LiBeP (P4/nmm), -0.75% uniaxial strain along [001]; PBEsol; mean transverse strain ε_trans 0.098 %
Al2CNOSc (R-3m), +1.5% uniaxial strain along [11-20]; r2SCAN; mean transverse strain ε_trans -0.350 %